Simulation summary

crystal & symmetry & theory & heat of formation [eV/atom] \\
\hline
Y-Mg-Rh compound Y$_{2}$MgRh & Fm$\bar{3}$m & r2SCAN & -0.40 \\